Simulation summary

| Crystal | Space group | Case | Theory | Result |
|---|---|---|---|---|
| IrSi3As3 | Cm, #8 | - | r2SCAN, harmonic | r2SCAN frequency of the lowest optical mode at Γ (negative values denote imaginary frequencies) 151 cm^-1; highest zone-centre mode frequency from r²SCAN, neglecting LO–TO splitting 471 cm^-1; ω_min at cell-doubling q-points (r2SCAN, negative if imaginary) 87 cm^-1; wavenumber of the largest imaginary mode at the r²SCAN level (written as negative, 0 if absent) 0 cm^-1; upper limit of the r2SCAN phonon spectrum 480 cm^-1; mode-averaged phonon frequency ω_avg from the r2SCAN meta-GGA 258 cm^-1 |
| half-Heusler MgPtSb | - | - | r2SCAN, harmonic | r2SCAN frequency of the lowest optical mode at Γ (negative values denote imaginary frequencies) 133 cm^-1; highest zone-centre mode frequency from r²SCAN, neglecting LO–TO splitting 238 cm^-1; ω_min at cell-doubling q-points (r2SCAN, negative if imaginary) 58 cm^-1; wavenumber of the largest imaginary mode at the r²SCAN level (written as negative, 0 if absent) 0 cm^-1; upper limit of the r2SCAN phonon spectrum 254 cm^-1; mode-averaged phonon frequency ω_avg from the r2SCAN meta-GGA 152 cm^-1 |
| ThTiO4 | I41/a, #88 | - | r2SCAN, harmonic | r2SCAN frequency of the lowest optical mode at Γ (negative values denote imaginary frequencies) 112 cm^-1; highest zone-centre mode frequency from r²SCAN, neglecting LO–TO splitting 755 cm^-1; ω_min at cell-doubling q-points (r2SCAN, negative if imaginary) 55 cm^-1; wavenumber of the largest imaginary mode at the r²SCAN level (written as negative, 0 if absent) 0 cm^-1; upper limit of the r2SCAN phonon spectrum 812 cm^-1; mode-averaged phonon frequency ω_avg from the r2SCAN meta-GGA 345 cm^-1 |
| Zn5O4S | P63/mmc, #194 | - | r2SCAN, harmonic | r2SCAN frequency of the lowest optical mode at Γ (negative values denote imaginary frequencies) 31 cm^-1; highest zone-centre mode frequency from r²SCAN, neglecting LO–TO splitting 490 cm^-1; ω_min at cell-doubling q-points (r2SCAN, negative if imaginary) -127 cm^-1; wavenumber of the largest imaginary mode at the r²SCAN level (written as negative, 0 if absent) -127 cm^-1; upper limit of the r2SCAN phonon spectrum 495 cm^-1 |
| Sc4Si3Se | Cmcm, #63 | - | r2SCAN, harmonic | r2SCAN frequency of the lowest optical mode at Γ (negative values denote imaginary frequencies) 56 cm^-1; highest zone-centre mode frequency from r²SCAN, neglecting LO–TO splitting 390 cm^-1; ω_min at cell-doubling q-points (r2SCAN, negative if imaginary) 28 cm^-1; wavenumber of the largest imaginary mode at the r²SCAN level (written as negative, 0 if absent) 0 cm^-1; upper limit of the r2SCAN phonon spectrum 390 cm^-1; mode-averaged phonon frequency ω_avg from the r2SCAN meta-GGA 234 cm^-1 |
| ZnHf2Zr3Ta2O16 | P1, #1 | element: Zn | r2SCAN, harmonic | r2SCAN frequency of the lowest optical mode at Γ (negative values denote imaginary frequencies) 80 cm^-1; highest zone-centre mode frequency from r²SCAN, neglecting LO–TO splitting 814 cm^-1; ω_min at cell-doubling q-points (r2SCAN, negative if imaginary) 47 cm^-1; wavenumber of the largest imaginary mode at the r²SCAN level (written as negative, 0 if absent) 0 cm^-1; upper limit of the r2SCAN phonon spectrum 825 cm^-1; mode-averaged phonon frequency ω_avg from the r2SCAN meta-GGA 371 cm^-1 |
| CsMgF3 | Pm-3m | - | r2SCAN, harmonic | r2SCAN frequency of the lowest optical mode at Γ (negative values denote imaginary frequencies) 158 cm^-1; highest zone-centre mode frequency from r²SCAN, neglecting LO–TO splitting 303 cm^-1; ω_min at cell-doubling q-points (r2SCAN, negative if imaginary) 87 cm^-1; wavenumber of the largest imaginary mode at the r²SCAN level (written as negative, 0 if absent) 0 cm^-1; upper limit of the r2SCAN phonon spectrum 436 cm^-1; mode-averaged phonon frequency ω_avg from the r2SCAN meta-GGA 226 cm^-1 |
| AgScS2 | R3m, #160 | element: Ag | r2SCAN+rVV10, harmonic | r2SCAN frequency of the lowest optical mode at Γ (negative values denote imaginary frequencies) 41 cm^-1; highest zone-centre mode frequency from r²SCAN, neglecting LO–TO splitting 374 cm^-1; ω_min at cell-doubling q-points (r2SCAN, negative if imaginary) 14 cm^-1; wavenumber of the largest imaginary mode at the r²SCAN level (written as negative, 0 if absent) 0 cm^-1; upper limit of the r2SCAN phonon spectrum 406 cm^-1; mode-averaged phonon frequency ω_avg from the r2SCAN meta-GGA 191 cm^-1 |